DFT results

the aqueous cleavage of the Si-N bond of Si(NH2)(OH)2-NHSiH3 (a cluster model of silicon nitride) by water (helped by H3PO4), 3 further explicit waters, etchant at 1 mol/L, associative path by ωB97M-V/C-PCM//B3LYP-D4 (remark: this method missed its lab check; probably overstates the barrier, as another protonated group would leave first; ωB97M-V's Si-N barriers are far below those from measured etch rates) -> free energy of activation ΔG_act (25 °C, max. rise from reactants or any prior minimum, even off-path) 36.7 kJ/mol, log₁₀(k_TST/s⁻¹) per bond (25 °C, [etchant] = 1 M) 6.4
aqueous cleavage of the Si-N bond of Si(SiH3)(NH2)2-NHSiH3 (a cluster model of silicon-rich nitride) by OH⁻, 3 further explicit waters, etchant at 1 mol/L, associative path by r2SCAN-D4/SMD//B3LYP-D4 (remark: this method missed its lab check; ωB97M-V's Si-N barriers are far below those from measured etch rates) -> Gibbs energy of activation at 25 °C taken as the largest increase from the reactants or any preceding minimum 45.8 kJ/mol, log₁₀(k_TST/s⁻¹) per bond (25 °C, [etchant] = 1 M) 4.8
breaking of the Y-O bond in a cluster model of Y2O3, Y(OH)F(H2O)-OY(OH)2(H2O), on reaction with HF2⁻ in the aqueous phase, 3 further explicit waters, etchant at 1 mol/L, a path on which the metal first binds the new group by LC-ωPBE-D3(BJ)/SMD//B3LYP-D4 (remark: this method missed its lab check; rough, as its top isn't a saddle; the metal has fewer neighbors than in many solids, so may react far more easily than its film; the metal may hold too few waters; ωB97M-V's barriers on metals are below measured ones; forms with a further bridge, which can be much lower, were left out) -> Gibbs energy of activation at 25 °C taken as the largest increase from the reactants or any preceding minimum 39.7 kJ/mol, log₁₀(k_TST/s⁻¹) per bond (25 °C, [etchant] = 1 M) 5.8
the aqueous cleavage of the Ge-O bond of GeCl(OH)2-OGeH3 (a cluster model of GeO2) by HCl, 3 further explicit waters, etchant at 1 mol/L, its parts already together, associative path by PBE0-D3(BJ)/SMD//B3LYP-D4 (remark: this method missed its lab check) -> Gibbs energy of activation at 25 °C taken as the largest increase from the reactants or any preceding minimum 35.8 kJ/mol, common logarithm of the transition-state theory (TST) rate per bond per second with 1 molar pre-associated etchant at 25 °C 6.5
the aqueous cleavage of the Si-O bond of SiF2-O in the ring SiF2O(SiH2O)3 (a cluster model of SiO2) by F⁻, 3 further explicit waters, etchant at 1 mol/L, associative path by ωB97M-V/SMD//B3LYP-D4 (remark: this method missed its lab check) -> Gibbs energy of activation at 25 °C taken as the largest increase from the reactants or any preceding minimum 51.4 kJ/mol, log₁₀(k_TST/s⁻¹) per bond (25 °C, [etchant] = 1 M) 3.8, dilute-limit log k at 25 °C (k = second-order Eyring rate constant per bond in M⁻¹ s⁻¹) 6.8
aqueous cleavage of the Si-O bond of Si(OH)3-OH by two HF, 3 further explicit waters, etchant at 1 mol/L, its parts already together, associative path by ωB97M-V/SMD//B3LYP-D4 (remark: this method missed its lab check) -> Gibbs energy of activation at 25 °C taken as the largest increase from the reactants or any preceding minimum 55.6 kJ/mol, common logarithm of the transition-state theory (TST) rate per bond per second with 1 molar pre-associated etchant at 25 °C 3.1
aqueous cleavage of the Si-O bond of Si-OH at a corner of the cage Si4O6, whose other corners bear H (a cluster model of SiO2) by HF with H3O⁺, 3 further explicit waters, etchant at 1 mol/L, its parts already together, associative path by r2SCAN-D4/SMD//B3LYP-D4 (remark: this method missed its lab check) -> Gibbs energy of activation at 25 °C taken as the largest increase from the reactants or any preceding minimum 46.1 kJ/mol, common logarithm of the transition-state theory (TST) rate per bond per second with 1 molar pre-associated etchant at 25 °C 4.7
the aqueous cleavage of the Si-H bond of Si(OH)2F-H by water, 3 further explicit waters, in pure water, an alternative to the lowest path found, associative path by ωB97M-V/SMD//B3LYP-D4 (remark: this method missed its lab check) -> Gibbs energy of activation at 25 °C taken as the largest increase from the reactants or any preceding minimum 93.6 kJ/mol
oxidation of the Si-H bond in the SiGe cluster model Si(GeH3)(SiH3)(OH)-H by aqueous peracetic acid, 3 further explicit waters, etchant at 1 mol/L, multistep oxidation by LC-ωPBE-D3(BJ)/SMD//B3LYP-D4 (remark: this method missed its lab check) -> Gibbs energy of activation at 25 °C taken as the largest increase from the reactants or any preceding minimum 117.0 kJ/mol, log₁₀(k_TST/s⁻¹) per bond (25 °C, [etchant] = 1 M) -7.7
hydrolysis of the Si–N bond in the silicon nitride cluster model Si(NH2)F2-NH2 by water in aqueous solution, 3 further explicit waters, in pure water, associative path by LC-ωPBE-D3(BJ)/SMD//B3LYP-D4 (remark: this method missed its lab check; ωB97M-V's Si-N barriers are far below those from measured etch rates) -> Gibbs energy of activation at 25 °C taken as the largest increase from the reactants or any preceding minimum 38.8 kJ/mol, common logarithm of the transition-state theory (TST) rate per bond per second in pure water at 25 °C 6.0
Zr-O bond breaking by H2O, with assistance from NH3, in the water-solvated Zr(OH)3-OZr(OH)3 cluster model of ZrO2, 3 further explicit waters, etchant at 1 mol/L, hydrolysis by ωB97M-V/SMD//B3LYP-D4 (remark: this method missed its lab check; rough, as its top isn't a saddle; the metal has fewer neighbors than in many solids, so may react far more easily than its film; the metal may hold too few waters; ωB97M-V's barriers on metals are below measured ones; forms with a further bridge, which can be much lower, were left out) -> Gibbs energy of activation at 25 °C taken as the largest increase from the reactants or any preceding minimum 49.1 kJ/mol, log₁₀(k_TST/s⁻¹) per bond (25 °C, [etchant] = 1 M) 4.2
F⁻-induced Si–Sn bond scission in the SiGeSn model cluster SiH2(OH)-SnH3 in water, 3 further explicit waters, etchant at 1 mol/L, direct path with no adduct by DLPNO-CCSD(T)/CBS//B3LYP-D4 plus ωB97M-V/SMD solvation (remark: this method missed its lab check; a lower path may exist) -> Gibbs energy of activation at 25 °C taken as the largest increase from the reactants or any preceding minimum 55.1 kJ/mol, log₁₀(k_TST/s⁻¹) per bond (25 °C, [etchant] = 1 M) 3.1
the aqueous cleavage of the Si-O bond of SiH-O at a corner of the cage Si4O6, whose other corners bear H (a cluster model of hydrogen silsesquioxane) by water, 3 further explicit waters, in pure water, associative path by ωB97M-V/SMD//B3LYP-D4 (remark: this method missed its lab check) -> Gibbs energy of activation at 25 °C taken as the largest increase from the reactants or any preceding minimum 52.9 kJ/mol, common logarithm of the transition-state theory (TST) rate per bond per second in pure water at 25 °C 3.5
aqueous cleavage of the Si-Si bond of SiH(OH)-SiH2 in the ring SiH(OH)(SiH2)3 (a cluster model of amorphous silicon) by HF2⁻, 3 further explicit waters, etchant at 1 mol/L, associative path by r2SCAN-D4/SMD//B3LYP-D4 (remark: this method missed its lab check) -> Gibbs energy of activation at 25 °C taken as the largest increase from the reactants or any preceding minimum 39.7 kJ/mol, log₁₀(k_TST/s⁻¹) per bond (25 °C, [etchant] = 1 M) 5.8
H3PO4-aided reaction of Si(NHSiH3)(NH2)2-NHSiH3 (SiN cluster model) with liquid water to break the Si-N bond, 3 further explicit waters, etchant at 1 mol/L, associative path by ωB97M-V/SMD//B3LYP-D4 (remark: this method missed its lab check; probably overstates the barrier, as another protonated group would leave first; ωB97M-V's Si-N barriers are far below those from measured etch rates) -> Gibbs energy of activation at 25 °C taken as the largest increase from the reactants or any preceding minimum 35.2 kJ/mol, log₁₀(k_TST/s⁻¹) per bond (25 °C, [etchant] = 1 M) 6.6
the aqueous cleavage of the Ti-O bond of Ti(OH)2F-OTi(OH)3 (a cluster model of TiO2) by F⁻, 3 further explicit waters, etchant at 1 mol/L, a path on which the metal first binds the new group by LC-ωPBE-D3(BJ)/SMD//B3LYP-D4 (remark: this method missed its lab check; the metal has fewer neighbors than in many solids, so may react far more easily than its film; the metal may hold too few waters; ωB97M-V's barriers on metals are below measured ones; forms with a further bridge, which can be much lower, were left out) -> Gibbs energy of activation at 25 °C taken as the largest increase from the reactants or any preceding minimum 44.3 kJ/mol, log₁₀(k_TST/s⁻¹) per bond (25 °C, [etchant] = 1 M) 5.0
cleavage of the Ge–Si bond by HF in water for the Ge(SiH3)2(OH)-SiH3 cluster model of SiGe, 3 further explicit waters, etchant at 1 mol/L, direct path with no adduct by LC-ωPBE-D3(BJ)/SMD//B3LYP-D4 (remark: this method missed its lab check; ωB97M-V's barriers for Ge and SiGe are far above those from measured etch rates) -> Gibbs energy of activation at 25 °C taken as the largest increase from the reactants or any preceding minimum 169.2 kJ/mol, log₁₀(k_TST/s⁻¹) per bond (25 °C, [etchant] = 1 M) -16.8
aqueous acid attack by H3O⁺ on cluster-modeled SiO2 (SiF3-OSi(OH)3) with hydrolytic Si-O bond rupture, 3 further explicit waters, etchant at 1 mol/L, an alternative to the lowest path found, associative path by ωB97M-V/SMD//B3LYP-D4 (remark: this method missed its lab check; probably too high, as the hydronium must stay beside the bond) -> Gibbs energy of activation at 25 °C taken as the largest increase from the reactants or any preceding minimum 75.3 kJ/mol
aqueous cleavage of the Si-O bond of Si(CH3)(OH)2-OSiH3 (a cluster model of a low-k organosilicate) by HO2⁻ (keeping its O-O bond), 3 further explicit waters, etchant at 1 mol/L, associative path by ωB97M-V/C-PCM//B3LYP-D4 (remark: this method missed its lab check) -> Gibbs energy of activation at 25 °C taken as the largest increase from the reactants or any preceding minimum 60.9 kJ/mol, log₁₀(k_TST/s⁻¹) per bond (25 °C, [etchant] = 1 M) 2.1
water-induced Si–O bond rupture facilitated by aqueous H3PO4 in the organosilicate low-k model compound Si(OSiH3)(CH3)2-OSiH3, 3 further explicit waters, etchant at 1 mol/L, an alternative to the lowest path found, associative path by LC-ωPBE-D3(BJ)/SMD//B3LYP-D4 (remark: this method missed its lab check) -> Gibbs energy of activation at 25 °C taken as the largest increase from the reactants or any preceding minimum 111.0 kJ/mol
aqueous-phase oxidation of GeH2(SiH3)-SiH3 (a cluster representing SiGe) at the Ge-Si bond by the ClO⁻ ion, 3 further explicit waters, etchant at 1 mol/L, an alternative to the lowest path found, multistep oxidation by ωB97M-V/SMD//B3LYP-D4 (remark: this method missed its lab check; ωB97M-V's barriers for Ge and SiGe are far above those from measured etch rates) -> Gibbs energy of activation at 25 °C taken as the largest increase from the reactants or any preceding minimum 59.5 kJ/mol
aqueous-phase reaction of H2O with GeH(GeH3)(OH)-GeH3 (Ge cluster model) that breaks the Ge-Ge bond, 3 further explicit waters, in pure water, an alternative to the lowest path found, direct path with no adduct by ωB97M-V/C-PCM//B3LYP-D4 (remark: this method missed its lab check; the vibrations don't confirm a saddle; ωB97M-V's barriers for Ge and SiGe are far above those from measured etch rates) -> Gibbs energy of activation at 25 °C taken as the largest increase from the reactants or any preceding minimum 154.1 kJ/mol
Si-N bond breaking in silicon nitride (modeled by the cluster Si(NH2)3-NHSiH3) by an aqueous HF/HOAc etchant, 3 further explicit waters, etchant at 1 mol/L, its parts already together, associative path by ωB97M-V/C-PCM//B3LYP-D4 (remark: this method missed its lab check; probably overstates the barrier, as another protonated group would leave first; ωB97M-V's Si-N barriers are far below those from measured etch rates) -> Gibbs energy of activation at 25 °C taken as the largest increase from the reactants or any preceding minimum 31.1 kJ/mol, common logarithm of the transition-state theory (TST) rate per bond per second with 1 molar pre-associated etchant at 25 °C 7.3
Cl⁻-induced W–O bond scission in the WO3 model cluster WO2(OH)-OWO2OH in water, 3 further explicit waters, etchant at 1 mol/L, a path on which the metal first binds the new group by PBE0-D3(BJ)/SMD//B3LYP-D4 (remark: this method missed its lab check; the metal has fewer neighbors than in many solids, so may react far more easily than its film; the metal may hold too few waters; ωB97M-V's barriers on metals are below measured ones; forms with a further bridge, which can be much lower, were left out) -> Gibbs energy of activation at 25 °C taken as the largest increase from the reactants or any preceding minimum 39.2 kJ/mol, log₁₀(k_TST/s⁻¹) per bond (25 °C, [etchant] = 1 M) 5.9
cleavage of the Ge–O bond by HCl in water for the Ge(OH)3-OGe(OH)3 cluster model of GeO2, 3 further explicit waters, etchant at 1 mol/L, its parts already together, associative path by ωB97M-V/SMD//B3LYP-D4 (remark: this method missed its lab check) -> Gibbs energy of activation at 25 °C taken as the largest increase from the reactants or any preceding minimum 20.6 kJ/mol, common logarithm of the transition-state theory (TST) rate per bond per second with 1 molar pre-associated etchant at 25 °C 9.2
cleavage of the Ga–O bond by H2O2 (O–O bond retained) in water for the GaF2(H2O)-OGa(OH)2(H2O) cluster model of Ga2O3, 3 further explicit waters, etchant at 1 mol/L, an alternative to the lowest path found, a path on which the metal first binds the new group by PBE0-D3(BJ)/SMD//B3LYP-D4 (remark: this method missed its lab check; the metal has fewer neighbors than in many solids, so may react far more easily than its film; the metal may hold too few waters; ωB97M-V's barriers on metals are below measured ones; forms with a further bridge, which can be much lower, were left out) -> Gibbs energy of activation at 25 °C taken as the largest increase from the reactants or any preceding minimum 40.8 kJ/mol
the aqueous cleavage of the Si-Br bond of Si(SiH3)3-Br (a cluster model of silicon after a halogen's etch) by HF2⁻, 3 further explicit waters, etchant at 1 mol/L, associative path by ωB97M-V/SMD//B3LYP-D4 (remark: this method missed its lab check; rough, as its top isn't a saddle) -> Gibbs energy of activation at 25 °C taken as the largest increase from the reactants or any preceding minimum 49.3 kJ/mol, log₁₀(k_TST/s⁻¹) per bond (25 °C, [etchant] = 1 M) 4.2
NH3-aided reaction of Si(NH2)3-NH2 (SiN cluster model) with liquid water to break the Si-N bond, 3 further explicit waters, etchant at 1 mol/L, associative path by LC-ωPBE-D3(BJ)/SMD//B3LYP-D4 (remark: this method missed its lab check; ωB97M-V's Si-N barriers are far below those from measured etch rates) -> Gibbs energy of activation at 25 °C taken as the largest increase from the reactants or any preceding minimum 66.9 kJ/mol, log₁₀(k_TST/s⁻¹) per bond (25 °C, [etchant] = 1 M) 1.1
Ge–H cleavage of Ge(GeH3)3-H by OH⁻ (germanium cluster model, aqueous), 3 further explicit waters, etchant at 1 mol/L, an alternative to the lowest path found, direct path with no adduct by ωB97M-V/C-PCM//B3LYP-D4 (remark: this method missed its lab check; ωB97M-V's barriers for Ge and SiGe are far above those from measured etch rates) -> Gibbs energy of activation at 25 °C taken as the largest increase from the reactants or any preceding minimum 135.2 kJ/mol
NH3-aided reaction of Si(NHSiH3)2F-NHSiH3 (SiN cluster model) with liquid water to break the Si-N bond, 3 further explicit waters, etchant at 1 mol/L, associative path by LC-ωPBE-D3(BJ)/SMD//B3LYP-D4 (remark: this method missed its lab check; a lower path may exist; ωB97M-V's Si-N barriers are far below those from measured etch rates) -> Gibbs energy of activation at 25 °C taken as the largest increase from the reactants or any preceding minimum 52.5 kJ/mol, log₁₀(k_TST/s⁻¹) per bond (25 °C, [etchant] = 1 M) 3.6
hydrolytic cleavage of the B–F bond of [B(OH)F2–F]⁻ by aqueous acid (H3O⁺), 3 further explicit waters, etchant at 1 mol/L, dissociative path by ωB97M-V/C-PCM//B3LYP-D4 (remark: this method missed its lab check; rough, as its top isn't a saddle) -> Gibbs energy of activation at 25 °C taken as the largest increase from the reactants or any preceding minimum 60.9 kJ/mol, log₁₀(k_TST/s⁻¹) per bond (25 °C, [etchant] = 1 M) 2.1
oxidative attack by aqueous H2O2 on the Ge–H bond of the Ge model cluster Ge(GeH3)(OH)2-H, 3 further explicit waters, etchant at 1 mol/L, one-step oxidation by r2SCAN-D4/SMD//B3LYP-D4 (remark: this method missed its lab check; B3LYP-D4 and ωB97M-V disagree, so the saddle may be misplaced; ωB97M-V's barriers for Ge and SiGe are far above those from measured etch rates) -> Gibbs energy of activation at 25 °C taken as the largest increase from the reactants or any preceding minimum 82.2 kJ/mol, log₁₀(k_TST/s⁻¹) per bond (25 °C, [etchant] = 1 M) -1.6